HSE06 predicts that scandium yttrium nitride (ScY2N3) (Immm, No. 71) has a calculated Eg^dir of 1.496 eV.